First-principles data

cubic CrIrTiZn (F-43m, cubic), (110) slab, 4.3 Å thick film | GGA-PBEsol | density of states within about 0.2 eV of the Fermi level: 0.788 states/eV per atom | spin polarisation near the Fermi level: -12.55 % | largest spin moment on one atom: 2.960 μB
Y5Ru2Ga (Fmmm), Cd substituting for Ga, 1 in 4 | LDA (remark: doubtful: it includes the strain energy of another functional's geometry) | substitution energy: 0.44 eV
Hf3Si2 (P4/mbm), Pb substituting for Hf (6-fold site), 1 in 18 | r2SCAN+SOC (remark: doubtful: it includes the strain energy of another functional's geometry) | substitution energy: 3.94 eV
hexagonal NiSr3 (P6322, hexagonal) | HSE | shear modulus (Hill average): 11.56 GPa | Young's modulus (Hill average): 28.52 GPa | elastic constant C11: 32.77 GPa | elastic constant C12: 10.43 GPa | elastic constant C13: 9.18 GPa | elastic constant C33: 37.69 GPa
monoclinic As3Bi5Se12 (Pm, monoclinic) | LDA | mean electron mass: 0.23 m_e
cubic AgAl (Fd-3m, cubic), (001) slab, 4.0 Å thick film | MS-PBEl (remark: doubtful: the k-mesh, or the interpolation on it, may be too coarse) | density of states within about 0.2 eV of the Fermi level: 0.425 states/eV per atom
monoclinic Cl6HoNa3 (P21/c, monoclinic), (010) slab, 3.6 Å thick film | GGA-PBEsol | electron affinity: 6.21 eV
trigonal As2Sb2TiZr3 (P3m1, trigonal), neutral Ti on the Sb site (TiSb) (next to 3 Ti and 3 Zr), 32 atoms per supercell | r²SCAN | density of states within about 0.4 eV of the Fermi level: 0.585 states/eV per atom